{"formula": "Ba2SrAl6Si2O16", "sg": "C2", "xc": "HSE06", "calculated VBM–CBM gap [eV]": 5.92}
{"formula": "Ba3Al2Sb4", "sg": "C2/c", "xc": "HSE06", "calculated VBM–CBM gap [eV]": 1.26}
{"formula": "MgCdS2", "sg": "P-4m2", "xc": "TASK", "calculated VBM–CBM gap [eV]": 3.88}
{"formula": "Cu2CoAlO4", "sg": "P-3m1", "xc": "HSE06", "calculated VBM–CBM gap [eV]": 2.71}